Computed values

[rev-vdW-DF2//r²SCAN+rVV10] H-passivated Si(001)-(2×1), reaction Si2H6(g) + H* → SiH3* + SiH4(g) (exchange with a surface group; the two bonds swap partners) at a surface Ge atom next to Ge, 2.36 nm² supercell (remark: not checked against measurements): E_ads of the unreacted molecule (negative = bound) = -0.34 eV, reaction energy with both reactants and products at infinite separation = -0.44 eV, E_rxn with the gaseous product still adsorbed, relative to the separated reactants = -0.66 eV, E_des of the gaseous product = 0.22 eV
[optB88-vdW//rev-vdW-DF2] HN(CH3)2 adsorbed on Si-terminated tetragonal MoSi2(112) precovered with 14.5 Si per nm², 1.24 nm² cell (remark: the same calculation in rev-vdW-DF2 missed its lab check on clean surfaces; the surface itself rearranges; the layer rearranges into a higher form than its reference, and a lower one may exist; the layer is metastable): adsorbate binding energy (negative = attractive) = -1.47 eV, ΔE_ads relative to the clean surface (positive = weaker adsorption) = -0.04 eV
[DFT-PBEsol] LiIr₃ (#44), r2SCAN-relaxed structure, a < c < b: average Fermi velocity = 5.61 ×10⁵ m/s
[r²SCAN+rVV10] MgO in the rock-salt structure with Be occupying 1 of the 16 Mg sites in the cell, (001)-oriented film under +1% biaxial strain, monoclinic Cm phase, pseudocubic axes with a ≤ b (remark: not checked against measurements): cell parameter a = 4.216 Å, unit-cell dimension b = 4.216 Å, lattice parameter c = 4.150 Å, V/f.u. = 18.44 Å3, largest cell-angle deviation Δθ_max from 90° = 0.2 deg
[harmonic transition-state theory on RPBE//rev-vdW-DF2] elementary step CH₃C(N)NH₂* → CH₃C(N)NH* + H* at the Al/Co-terminated (110) surface of CoAl: lg(k_fwd/s⁻¹) at 200 °C = 4.1, lg(k_fwd/s⁻¹) at 300 °C = 5.7, lg(k_fwd/s⁻¹) at 400 °C = 6.8, log10 of the reverse rate coefficient in s⁻¹ per surface site at 300 °C, for unit coverages of the reacting species = 2.2
[PBEsol ΔSCF on r²SCAN+rVV10 geometries] Ru(0001), with a quarter layer of O in hcp hollows (2×2), surface Ru atom (bonded to H and 9 Ru, and to P of the adsorbate; 1.1 Å below the adsorbate-free surface's top heavy atom) beside reacted PH3 (split into PH2 (on Ru) and H (on Ru)), coverage 0.99 per nm² (remark: its lab check passed, but had no case like this; other products may be lower): binding energy of the Ru 3d5/2 photoemission line (zero at the Fermi level, calibrated using one measured line) = 279.67 eV, Ru 3d5/2 binding energy shift relative to the substrate peak = -0.32 eV
[r²SCAN+rVV10//rev-vdW-DF2] Hf(HI)NI₂ adsorbate on the Hf/N-terminated HfN(100) facet (remark: the same calculation in rev-vdW-DF2 missed its lab check): formation energy taking Hf(s), HI(g), NH₃(g) and H₂(g) as the reference states = -6.76 eV
[ωB97M-V//ωB97X-D3(BJ)] ionizing electron–SiCl₂(NCO) collision producing SiCl₂ + NCO⁺ + 2e in the gas phase (remark: not checked against measurements): Eth (thermochemical, 0 K) = 14.65 eV
[ωB97X-D3(BJ)] gaseous GaO2⁺, triplet, cation of: gallium dioxide (remark: a ground state's spin is unsure): Ga–O distance (center to ligand) = 1.748 Å, angle O-Ga-O = 180 deg
[PBE0-D3(BJ)/SMD//B3LYP-D4 with no outer waters] the aqueous conversion of [Ti(C6H11NO4)(OH)2] (distorted octahedral, singlet, ligand bound by 1 alcohol O, 1 alcohol OH, 1 amine N and 1 carboxyl O, protonated at coordinated alcohol O) to [Ti(C6H10NO4)(OH)] (trigonal bipyramidal, singlet, ligand bound by 2 alcohol O, 1 amine N and 1 carboxyl O), balanced by liquid water; ligand, in any protonation state: bicinate (remark: not checked against measurements): standard Gibbs energy change at 25 °C = -1.0 kJ mol⁻¹
[rev-vdW-DF2] surface reaction CH₂CHO(ads) + O(ads) → CHCHO(ads) + OH(ads) on Mo(321) (remark: this method missed its lab check): activation barrier with respect to the separately adsorbed reactants = 1.38 eV
[r²SCAN on r²SCAN+rVV10 geometries] amorphous porous organosilicate (SiCOH) with a 2:3 molar ratio of methyl groups to silicon (Si₂₇C₁₈O₄₅H₅₄ structural model), reaction Si-O + HBr → Si-Br + H-O of one molecule with one Si-O bond, for the bond with the lowest-energy transition state found (remark: barely checked against measurements; the glass is a bond-switching model; probably about 0.2 eV too low, to judge by coupled cluster on molecules): energy barrier relative to the most stable pre-reaction complex at the bond = 1.13 eV
[rev-vdW-DF2] reaction Ti(N(CH3)2)2Cl2(g) + 11/3 Al(CH3)3(g) + 9/2 H2(g) → Al3Ti(s) + 2/3 AlCl3(g) + 2 CH3NCH2(g) + 11 CH4(g) (remark: this method missed its lab check, putting depositions too far uphill): reaction energy (electronic) = -4.81 eV, Gibbs reaction energy at 200 °C, all gases at 1 bar each = -5.94 eV, Gibbs reaction energy at 300 °C, all gases at 1 bar each = -6.29 eV, Gibbs reaction energy at 400 °C, all gases at 1 bar each = -6.61 eV
[rev-vdW-DF2] surface reaction C₂H₆* → C₂H₅* + H* on the Al-terminated γ-TiAl(110) surface (remark: this method missed its lab check): intrinsic activation energy of the surface step, from the adsorbed reactant = 1.45 eV, transition-state energy referenced to the vapour-phase reactant = 1.26 eV
[transition-state theory on rev-vdW-DF2//r²SCAN+rVV10] a-Si₃N₄ with an areal density of 4.3 per nm² for NH₂ and 4.3 per nm² for NH, reaction N-H* + MoO2(acac)2 → N-MoO(OH)(acac)2* (MoO2(acac)2 = bis(acetylacetonato)dioxomolybdenum), cell footprint 2.33 nm², gas pressure set to 10 Pa (remark: this method missed its lab check on sticking probabilities; its edge-sharing tetrahedra may be unusually reactive; one patch of a glass that a learned potential made; the product can fall back, so it assumes a further step that takes 1 s; the slab has a lower form; with estimated vibrations): log10 of the site-normalized net reaction rate in s⁻¹ at 150 °C, with competing channels neglected = -9.3, log10 of the site-normalized net reaction rate in s⁻¹ at 250 °C, with competing channels neglected = -10.6, log10 of the site-normalized net reaction rate in s⁻¹ at 350 °C, with competing channels neglected = -11.5, log10 of the site-normalized net reaction rate in s⁻¹ at 450 °C, with competing channels neglected = -12.1
[DFT-r2SCAN] wurtzite GaN, substitutional arsenic impurity at the nitrogen site, total spin moment of 1 μB in the +1 charge state and 0 μB in the 0 charge state (remark: such barriers missed their lab check, and real ones can be far lower): classical electron capture barrier at charge +1 from the configuration coordinate diagram = 1.77 eV, classical hole trapping barrier from configuration-coordinate potential energy curves, defect charge 0 before capture = 0.04 eV
[PBE0-D3(BJ)//ωB97X-D3(BJ)] gas-phase reaction AlF₃ + CH₃OH → Al(CH₃O)F₂ + HF: heat of reaction ΔH at 298 K = 40.1 kJ mol⁻¹
[DFT-r2SCAN] TaN (#187), (11-22)-oriented surface, WC-type structure, 15.4 Å slab, relaxed in the 1×1 cell, cut between atomic planes 1.03 Å apart, with Ta and N outermost on both sides, for the Ta atom 0.02 Å below the outermost atom: outward relaxation relative to the bulk-terminated position = -0.05 Å, in-plane displacement from the bulk position = 0.07 Å, net Bader charge = 1.42 e, shortest tantalum-nitrogen distance = 1.974 Å
[a mean-field microkinetic model on r²SCAN+rVV10//rev-vdW-DF2 (worse than guessing on published processes)] thermal ALD of Rh on the Rh(111) surface from alternating pulses of [RhCl(PF₃)₂]2 and HCOOH, doses: 10 Pa for 2 s then 100 Pa for 10 s, with 5 s purges (remark: this model missed its lab check; the slab's lower magnetic state isn't used; no growth of Rh; that may be false, as this functional puts deposition too far uphill): net Rh growth per cycle at 100 °C = 0.00 atoms/nm²
[r²SCAN-D4//ωB97X-D3(BJ)] the gas-phase dissociative ionization e⁻ + SbOF → SbO + F⁺ + 2 e⁻ (remark: not checked against measurements): Eth (thermochemical, 0 K) = 22.22 eV
[HISS] monoclinic HfO₂ (#14), substitutional iridium impurity at the hafnium site, total spin moment of 0 μB in the -1 charge state and 1 μB in the -2 charge state (remark: a lower electronic state was found; one charge is never the lowest (negative U); one vibration describes it poorly; such values missed their lab check): HR factor, q = -1, starting at the q = -2 geometry = 120, ħω_eff, charge state q = -1, along the -1/-2 configuration coordinate = 27 meV, ħω_eff, charge state q = -2, along the -1/-2 configuration coordinate = 17 meV
[RPBE-D3//r²SCAN+rVV10] O₃ on fluorinated β-phase Ga₂O₃(010) with terminal and bridging F densities of 2.9 and 8.7 nm⁻², molecularly adsorbed at 0.73 per nm² (remark: not checked against measurements; the surface is metastable, as it has a lower form): electronic adsorption energy ΔE_ads, exothermic negative = -0.41 eV
[r²SCAN+rVV10] Zn/Ti co-substituted wurtzite GaN with cation-site fractions of 16.7% Zn and 16.7% Ti, (0001)-oriented film at -2% biaxial strain, single Ga₃₂Zn₈Ti₈N₄₈ special quasirandom structure (remark: this method missed its lab check): ε∞ (E ⊥ c) = 6.11, ε∞ parallel to c = 6.43
[PBE0-D3(BJ)//ωB97X-D3(BJ)] gas-phase electron-impact dissociative ionization CrO₂(OH) + e⁻ → O⁺ + CrO(OH) + 2e⁻ (remark: not checked against measurements; the double hybrid and the other functionals disagree): Eth (thermochemical, 0 K) = 18.21 eV
[DFT-r2SCAN] amorphous In-Ga-Zn-O (In:Ga:Zn = 4:2:3), O atom (bonded to 2 In, 1 Ga and 1 Zn; 3.23 Å from the defect) at interstitial H (charge +1; as a hydroxyl; nearest metals Zn at 2.3 Å, In at 2.6 Å, In at 2.6 Å, Zn at 2.6 Å and In at 3.0 Å) (remark: not checked against measurements; a learned potential made the glass; the structure isn't a minimum in HSE06; includes a lasting rearrangement of the glass; without the cell's charged background, about 0.2 eV higher per unit of positive charge; with the core hole its sign may differ): O 1s binding energy shift in the initial-state approximation, relative to the O mean in the pristine film = 0.21 eV, initial-state O 1s core-level binding energy shift relative to the same atom in the defect-free structure = 0.02 eV
[DFT-PBEsol] clean Si(001)-2×1, band of the rock of SiH2 bonded to C and Ge (mixed with the rock of CH3 bonded to Si; one mode per cell) at the reacting site after the step SiH3CH3(g) → SiH2CH3* + H* (at the two atoms of one dimer (bare Si and bare Ge)), 2.4 nm² cell (remark: not checked against measurements; the product may have lower forms; rough, from few k-points): integrated IR absorption intensity per cell, summed over both in-plane polarisations = 3.1 km/mol
[DFT-HSE06] wurtzite AlN with B on 25% of the cation sites, with the dopants confined to every second basal plane, stress-free, Al36B12N48 cell, single domain (remark: not checked against measurements): piezoelectric stress constant e33 = 1.56 C m⁻², piezoelectric stress constant e31 = -0.42 C m⁻², piezoelectric stress constant e15 = -0.25 C m⁻², effective e31 of a clamped film = -0.88 C m⁻²
[DFT-r2SCAN] amorphous In-Zn oxide (In:Zn = 2:1), In atom (with a share of the trapped electrons; neighbours O at 2.21, 2.22, 2.25 and 2.36 Å; nearest metal Zn at 2.72 Å; 1.84 Å from the defect) at an O vacancy holding one H (charge -1; as H on metal; the missing O was bonded to 3 In and 1 Zn; nearest metals Zn at 1.8 Å, In at 1.8 Å, In at 2.2 Å, Zn at 2.9 Å and In at 3.2 Å) (remark: such values missed their lab check, which had only other elements; a learned potential made the glass; it may ionize in a larger cell; metals trap two of the electrons, and in HSE06 such forms are almost never as stable as charge +1): ¹¹⁵In C_Q = -321 MHz, quadrupolar asymmetry = 0.85
[LAK on r²SCAN geometries] amorphous InGaZnO4 of low density (5.53 g/cm³), Zn atom (bonded to 4 O; 2.86 Å from the defect) at interstitial H (charge -1; as H on metal; nearest metals Ga at 1.7 Å, Ga at 2.0 Å, Zn at 2.9 Å, Ga at 2.9 Å and Ga at 3.4 Å) (remark: such values missed their lab check; a learned potential made the glass; usually not the lowest form at this charge; includes a lasting rearrangement of the glass; the sign means little, as η is near 1): C_Q(⁶⁷Zn) = 12.3 MHz
[harmonic transition-state theory on r²SCAN+rVV10//rev-vdW-DF2] splitting of chemisorbed HCHO into adsorbed CH₂ and an oxygen adatom on Si-terminated TaSi₂(10-12) (remark: the same calculation in rev-vdW-DF2 missed its lab check on barriers; the surface itself rearranges): lg(k_fwd/s⁻¹) at 200 °C = 4.3, lg(k_fwd/s⁻¹) at 300 °C = 5.9, lg(k_fwd/s⁻¹) at 400 °C = 7.0, log10 of the reverse rate coefficient in s⁻¹ per surface site at 300 °C, for unit coverages of the reacting species = -7.0, log10 of the reactive uptake coefficient per gas-surface collision at T = 300 °C = 0.0
[transition-state theory on rev-vdW-DF2//r²SCAN+rVV10] amorphous SiO₂ with 4.1×10¹⁴ OH/cm², reaction [C4H9O3P]H* + Hf(NEtMe)4 → [C4H9O3P]Hf(NEtMe)3* + HNEtMe (Hf(NEtMe)4 = tetrakis(ethylmethylamido)hafnium) at a full inhibitor layer of butylphosphonic acid (bound by BuPO3H2 + OH* → PC4H10O3* + H2O; 3.4 per nm²), cell footprint 1.45 nm², gas pressure set to 10 Pa (remark: not checked against measurements; a chelated product may be lower; from a constrained structure, not a true saddle; one patch of a glass that a learned potential made; the slab has a lower form; the top may be a constrained point on the way into the layer; with estimated vibrations): log10 kr (reverse reaction, kr in s⁻¹) at 250 °C = -2.0
[DFT-r2SCAN] Cl at the Rh(111)/TaN(0001) coincidence interface with Ta-terminated WC-type TaN, solute on an Rh site 1.3 Å from the interface, one per 1.00 nm², 16:13 cell match, 13.9° rotation, TaN strain 1.5% and 1.5% (remark: not checked against measurements; an idealized interface, with no sites tried inside the TaN): E_seg vs. substitutional solute in bulk Rh (E_seg < 0: segregation favored) = -0.44 eV